Computed values

* Si(110) covered with hydrogen except at the reacting site, band of the Si-H stretch of SiH bonded to three Si (2 modes per cell) at the reacting site after the step SnH4(g) → SnH3* + H* (at two bonded surface atoms (bare Si and bare Si)), slab model with a cell area of 1.3 nm²: GGA-PBEsol (remark: the product may have lower forms) harmonic freq. (intensity-weighted avg.) 2087 cm-1
* low-density non-crystalline InGaZnO₄ (mass density 4.75 g/cm³), Ga atom (neighbours O at 1.89, 1.89 and 1.91 Å; H at 1.56 Å; nearest metal Ga at 2.78 Å; 1.56 Å from the defect) at an O vacancy holding one H (charge 0; as H on metal; the missing O was bonded to 1 Ga and 2 Zn; nearest metals Ga at 1.7 Å, Zn at 2.8 Å, Zn at 2.8 Å, In at 3.0 Å and In at 3.6 Å): LAK on r2SCAN geometries (remark: not checked against measurements; a learned potential made the glass; the isotropic part lacks core polarization; this form is never the stable one in HSE06) A_iso(⁶⁹Ga) 20.7 MHz, ⁶⁹Ga hyperfine tensor principal component with the smallest absolute value 17.7 MHz, gallium-69 principal hyperfine parameter A of intermediate magnitude 18.2 MHz, principal ⁶⁹Ga hyperfine coupling constant of largest magnitude 26.1 MHz
* Si2Cl6 adsorbed on Si-terminated NiSi2(111) precovered with 15.6 Ni per nm², 1.15 nm² cell: rev-vdW-DF2 (remark: this method missed its lab check on clean surfaces; it binds differently on the clean surface) ΔΔE_ads vs. clean surface (positive = weaker binding) -0.53 eV
* short-circuited capacitor of (100)-oriented tetragonal HfO₂ (space group P42/nmc) with (110)-oriented iridium electrodes, 8 cation planes thick, clamped to the polar phase's lattice, pseudocubic indices, fourfold axis in the plane along the polar phase's long axis, fcc Ir strained to fit the film, abrupt single-domain model, planes counted from an interface, mean of both sides: r2SCAN+rVV10 (remark: not checked against measurements) plane-resolved DOS at E = EF in cation plane no. 1 0.0785 per eV per cation, plane-resolved DOS at E = EF in cation plane no. 2 0.00345 per eV per cation, plane-resolved DOS at E = EF in cation plane no. 3 0.00032 per eV per cation, plane-resolved DOS at E = EF in cation plane no. 4 2.65e-05 per eV per cation
* YCl₂⁺ channel of electron-impact ionization of gaseous Y(CHMe2)Cl₂, with loss of a neutral isopropyl radical and 2 e⁻ outgoing: ωB97M-V//ωB97X-D3(BJ) (remark: not checked against measurements) 0 K thermochemical threshold energy 9.22 eV
* ionizing electron–Co(CF₃)(CO)₄ collision producing Co(CF₃)(CO)₃ + CO⁺ + 2e in the gas phase: r2SCAN-D4//ωB97X-D3(BJ) (remark: not checked against measurements; a ground state's spin is unsure) 0 K thermochemical threshold energy 15.50 eV
* MnP-type NiSi (111) twin boundary with Mn in place of Ni, solute coverage 0.88 atoms/nm²: GGA-PBEsol (remark: not checked against measurements; the functionals disagree on the sign) segregation energy from the same sort of site in bulk NiSi (negative if bound) at the most stable site 0.01 eV
* the reactant complex of the gas-phase oxidative addition Ir(Me-amd)(CO)2 + H2O → IrH(Me-amd)(OH)(CO)2, singlet; Me-amd: N,N'-dimethylacetamidinate: r2SCAN-D4//ωB97X-D3(BJ) (remark: not checked against measurements) ΔH_298 with respect to the isolated reactants -26.5 kJ mol⁻¹
* adsorbed Co(CO)₄ splitting into adsorbed Co(CO)₃ and adsorbed CO on the Si-terminated (111) facet of CoSi₂, precovered with 3.6 CO nm⁻², periodic surface cell of 1.12 square nanometres: harmonic transition-state theory on RPBE//rev-vdW-DF2 (remark: the barrier may be far too high, as the top wasn't joined to the reactant; no saddle, as the path falls straight to the products; may be too fast, as any rise to the separated fragments isn't counted) lg(k_fwd/s⁻¹) at 200 °C 6.2, lg(k_fwd/s⁻¹) at 300 °C 7.5, lg(k_fwd/s⁻¹) at 400 °C 8.3, log10 of the reactive sticking probability at 300 °C, assuming no blocking by the layer -10.9
* alpha-cristobalite SiO₂ (101) surface carrying 4.9 × 10¹⁴ single silanols/cm², band of the torsion of OH bonded to Si (one mode per cell) at the reacting site before the step O-MoCl4* + SiH4 → O-MoHCl3* + SiH3Cl (earlier: MoCl5 binds at O-H and loses Cl as HCl), slab model with a cell area of 1.6 nm²: rev-vdW-DF2 (remark: such values missed their lab check in r2SCAN+rVV10) ω_harm 486 cm-1
* Mo₂C (space group Pbcn, #60), substitutional In on the Mo site: r2SCAN meta-GGA (remark: not checked against measurements) solution energy of In relative to bulk In and bulk Mo 2.60 eV
* HF₂⁻-induced rupture of the Si–Si bond in the model silicon cluster SiH₃-SiH₃ in water, explicit solvation by 4 further H2O, 1 mol dm⁻³ etchant, associative mechanism as an alternative to the lowest route found: PBE0-D3(BJ)/SMD//B3LYP-D4 (remark: this method missed its lab check) free energy of activation ΔG_act (25 °C, max. rise from reactants or any prior minimum) 98.0 kJ mol⁻¹